| crystal | symmetry | case | method | remark | surface energy [J/m²] |
|---|---|---|---|---|---|
| LaPd2GaGe | P4/nmm | (100) surface, 8.6 Å film | PET-OMat-S (machine-learned potential) | - | 0.96 |
| intermetallic CoPt5 | P-62m, No. 189 | (10-10) face, 8.2 Å slab | r²SCAN | - | 2.00 |
| LaCo4B4 | P42/n | (001) surface, 3.8 Å film | WC | doubtful: it includes the strain energy of another functional's geometry | 2.89 |
| calcium silver germanide (CaAgGe2) | P21/m, No. 11 | (010) face, 4.2 Å slab | PET-OMat-S (machine-learned potential) | - | 0.67 |
| titanium copper silicide (Ti3Cu4Si2) | P-62m, No. 189 | (10-10) face, 15.7 Å slab | HSE | doubtful: it includes the strain energy of another functional's geometry | 2.36 |
| indium gallium aluminum arsenide (InGa3Al2As6) | C2, No. 5 | (100) face, 18.2 Å slab | GGA-PBEsol | - | 0.74 |
| intermetallic Ta2WCu | P4/mmm, No. 123 | (110) face, 6.9 Å slab | r2SCAN+SOC | - | 2.69 |
| calcium magnesium copper phosphide (CaMgCu2P2) | P-3m1, No. 164 | (11-20) face, 3.9 Å slab | DFT-LDA | doubtful: it includes the strain energy of another functional's geometry | 1.12 |